DFT results

Formula	Symmetry	Case	Functional	Result	observed
GeSiO4	P2/c	-	GGA-PBE	hole mass (harmonic mean over directions) 1.060 m_e	-
CaSrTi2O6	Amm2	-3% biaxial strain in the (001) plane, other dimensions held	LDA	hole mass (harmonic mean over directions) 1.101 m_e; energy relative to the unstrained cell 33.00 meV/atom; mean in-plane stress, positive in tension -16.70 GPa	-
NiO	R-3m	-2.4% uniaxial strain along [0001]	GGA-PBEsol	hole mass (harmonic mean over directions) 0.856 m_e; largest spin moment on one atom 1.261 μB; energy relative to the unstrained cell 2.402 meV/atom; uniaxial stress, positive in tension -3.523 GPa	unstrained NiO (NaCl type, rhombohedrally distorted, R-3m): ordered moment = 1.8 μB (for Ni); unstrained NiO (rocksalt, Fm-3m): hole mass = 6 m_e
anatase-type SnO2	-	under biaxial strain of +1.2% in the (001) plane	GW (G₀W₀@PBE)	calculated smallest direct gap 3.448 eV	unstrained SnO2 (P42/mnm): band gap = 3.5 eV (approximate)